Calculated properties

We ran HSE06 on half-Heusler NbRuSb and found that its theoretical band gap is 1.1 eV. We ran LC-ωPBE+SOC on Sr2MgTeO6 (C2/m) and found that its theoretical band gap is 10.2 eV.